* TiSi2O6 in C222, -2.25% biaxial strain in the (100) plane, other dimensions held: RPBE+U hole effective mass m<sub>h</sub>* harmonically averaged over directions 2.117 m_e
* Ga5BP6 in Cm: PET-MAD-S 1.6 (machine-learned potential) (remark: without LO-TO splitting) highest-frequency Γ mode without LO–TO splitting 592 cm^-1
* cubic Li<sub>3</sub>Ga in Fm-3m, ε_[111] = +0.5%, uniaxial: GGA-PBE DOS near E<sub>F</sub> (about ±0.2 eV) 0.402 states/eV per atom, average Fermi velocity 8.058 10⁵ m/s, E<sub>strained</sub> − E<sub>unstrained</sub> 0.077 meV per atom, longitudinal stress in uniaxial tension (+) or compression (−) 0.297 GPa
* rhombohedral LiMnF<sub>3</sub> in R-3, biaxial ε<sub>∥</sub> = -1.5%, (11-20) plane: GGA-PBEsol net magnetization 0.00 μB/atom
* monoclinic ordered Zr<sub>0.5</sub>Ti<sub>0.5</sub>O<sub>2</sub> in C2/m: GGA-PBEsol m<sub>e</sub>* 1.86 m_e
* trigonal ordered W<sub>0.5</sub>Mo<sub>0.5</sub>N in P3m1, biaxial ε<sub>∥</sub> = +1.5%, (10-10) plane: GGA-PBE E<sub>strained</sub> − E<sub>unstrained</sub> 7.248 meV per atom, avg. in-plane stress (+ = tension) 6.823 GPa
* SnGe3O8 in Cmmm, -1.5% uniaxial strain along [001]: GGA-PBE lowest zone-center optical phonon frequency (negative if imaginary) 129.7 cm^-1
* monoclinic Ni<sub>7</sub>AuIn<sub>4</sub> in P2/m, +4.5% shear, axes [100] and [010]: r²SCAN (remark: doubtful) d<sub>max</sub> from In to its first coordination shell 3.344 Å
* rhombohedral Co<sub>3</sub>Pd<sub>2</sub>Ni<sub>2</sub> in R3m, biaxial ε<sub>∥</sub> = +0.8%, (0001) plane: GGA-PBE unit cell dimension a 2.637 Å, lattice parameter c 43.63 Å, density 9.617 g/cm3, average distance from each atom to its closest neighbor 2.538 Å, minimum distance from Pd to its nearest neighbors 2.637 Å, d<sub>max</sub> from Pd to its first coordination shell 2.663 Å
* rhombohedral TiTa<sub>2</sub>Nb<sub>2</sub>N<sub>5</sub> in R3m, pressurized to 12 GPa: GGA-PBE DOS near E<sub>F</sub> (about ±0.2 eV) 0.437 states/eV per atom
* rhombohedral SrSn<sub>2</sub>As<sub>2</sub> in R-3m: r²SCAN formation energy -0.64 eV per atom
* tetragonal ordered PbS<sub>0.25</sub>Se<sub>0.75</sub> in P4/mmm: GGA-PBEsol average volume per atom 27.8 Å³ per atom
* tetragonal SnCdO<sub>2</sub> in P4mm: optB86b-vdW+U average volume per atom 17.1 Å³ per atom
* TaMo in Cmmm, +3.6% shear strain between [100] and [010]: GGA-PBE average distance from each atom to its closest neighbor 2.765 Å, minimum distance from Ta to its nearest neighbors 2.765 Å, d<sub>max</sub> from Ta to its first coordination shell 2.886 Å
* trigonal ordered Ge<sub>0.25</sub>Si<sub>0.75</sub> in P3m1, biaxial ε<sub>∥</sub> = -1%, (10-10) plane: GGA-PBE average volume per atom 20.9 Å³ per atom
* SbB3P4 in Amm2: r²SCAN DOS near E<sub>F</sub> (about ±0.4 eV) 0.258 states/eV per atom
* orthorhombic AgNiCu<sub>2</sub>Al<sub>4</sub> in Pmmm, under biaxial strain of +4.5% in the (001) plane, other dimensions fixed: PET-OMat-S (machine-learned potential) E<sub>strained</sub> − E<sub>unstrained</sub> 40.49 meV per atom, avg. in-plane stress (+ = tension) 9.355 GPa
* tetragonal ordered Cd<sub>0.5</sub>Zn<sub>0.5</sub>O in P-4m2: PBE+D3(BJ) (remark: doubtful: it includes the strain energy of another functional's geometry) formation energy -1.17 eV per atom
* monoclinic InAl<sub>3</sub>NAs<sub>3</sub> in Cm: GGA-PBEsol theoretical E<sub>g</sub> 0.43 eV
* 1T-HfSe2 in P-3m1, +0.8% biaxial strain in the (0001) plane: optB88-vdW (remark: without LO-TO splitting) highest-frequency Γ mode without LO–TO splitting 216 cm^-1
* orthorhombic CaFeZn in Pmc2<sub>1</sub>: GGA-PBE largest on-site spin moment 2.480 μ_B
* FeNiB in Ima2: GGA-PBEsol unit cell dimension a 4.186 Å, b-axis lattice constant 4.987 Å, lattice parameter c 4.958 Å, density 8.043 g/cm3, average distance from each atom to its closest neighbor 2.112 Å
* rhombohedral ordered Cd<sub>0.6</sub>Zn<sub>0.4</sub>S in R3m, uniaxial strain ∥ [11-20]: +2%, transverse dimensions constant: GGA-PBE hole effective mass m<sub>h</sub>* harmonically averaged over directions 0.364 m_e, E<sub>strained</sub> − E<sub>unstrained</sub> 2.114 meV per atom, longitudinal stress in uniaxial tension (+) or compression (−) 1.706 GPa
* tetragonal LiLaSb<sub>2</sub>O<sub>7</sub> in I-4m2, under biaxial strain of -4.5% in the (001) plane, other dimensions fixed: SCAN m<sub>e</sub>* 0.33 m_e